Calculated properties

According to HSE06, As_Si substitutional impurity at the MoSi2(110)∥Si(111) interface (1.95×10¹⁴ atoms/cm²) (remark: an idealized interface; the same calculation in r2SCAN failed its lab check) has a shift of the electron barrier (doped less clean) of -0.21 eV.

According to r2SCAN, C_(Ge,Si) at the PtSi(110)/Si0.5Ge0.5(111) interface (1.25×10¹⁴ atoms/cm²) (remark: another sort of site lies lower; the Fermi level reaches a band edge; an idealized interface; this method failed its lab check) has a shift of the electron barrier (doped less clean) of -0.01 eV.

According to HSE06, Ge substituting for Si at the C54-TiSi2(010)/Si(001) interface (1.35×10¹⁴ atoms/cm²) (remark: an idealized interface; the same calculation in r2SCAN failed its lab check) has a shift of the electron barrier (doped less clean) of 0.00 eV.

At the r2SCAN level, Ti in place of Ni at the interface of NiSi(001) on Si(001) (0.56×10¹⁴ per cm²) (remark: an idealized interface; this method failed its lab check) shows a shift of the electron barrier (doped less clean) of -0.05 eV.

According to r2SCAN, substitutional Pt on the Ti site at the TiSi(001)/Si(111) interface (0.49×10¹⁴ atoms/cm²) (remark: another sort of site lies lower; an idealized interface; this method failed its lab check) has a shift of the electron barrier (doped less clean) of 0.09 eV.

According to HSE06, substitutional Pt on the Ti site at the C49-TiSi2(010)/Si(001) interface (1.69×10¹⁴ atoms/cm²) (remark: another sort of site lies lower; an idealized interface; the same calculation in r2SCAN failed its lab check) has a shift of the electron barrier (doped less clean) of 0.19 eV.

At the HSE06 level, B substituting for Si at the NiSi2(001)/Si(001) interface (1.69×10¹⁴ atoms/cm²) (remark: a nearly equal site gives another shift; an idealized interface; the same calculation in r2SCAN failed its lab check) shows a shift of the electron barrier (doped less clean) of 0.39 eV.

According to HSE06, TiC(111) contact to 4H-SiC(0001) with interstitial H at the interface (3.05×10¹⁴ atoms/cm²) (remark: a nearly equal site gives another shift; a lone dopant may differ; an idealized interface; the same calculation in r2SCAN failed its lab check on Si and Ge) has a shift of the electron barrier (doped less clean) of -0.07 eV.